| Formula | Space group | Method | Electron effective mass [electron masses] |
|---|---|---|---|
| Y2ScGaN4 | C2 | DFT (PBEsol) | 0.22 |